| Compound | Symmetry | Functional | Compression modulus [GPa] |
|---|---|---|---|
| Zr2Pd3PtSi4 | C222 | MACE-MPA-0 (machine-learned potential) | 171 |
| NiCu<sub>3</sub>Al<sub>2</sub> | P3m1, no. 156 | PBEsol | 139 |
| CdSn<sub>3</sub>Te<sub>4</sub> | P4/mmm, no. 123 | MACE-MPA-0 (machine-learned potential) | 38 |
| Be<sub>4</sub>Fe<sub>3</sub>RuSi<sub>4</sub> | Imm2, no. 44 | SevenNet-0 (machine-learned potential) | 197 |